Calculated properties

[r²SCAN] O vacancy with 2 N in place of 2 O beside it near the interface of orthorhombic HfO2(100) on amorphous SiO2, d = 0.3 Å from interface 1, in the o-HfO2 region (remark: one site in one model; the defect moves or rebonds away from this site; includes a wider rearrangement of the stack; the same calculation in HSE06 missed its lab check): thermodynamic transition level (+3/0) with respect to the valence band maximum of orthorhombic HfO2 = 0.99 eV, thermodynamic transition level (0/-2) with respect to the valence band maximum of orthorhombic HfO2 = 4.41 eV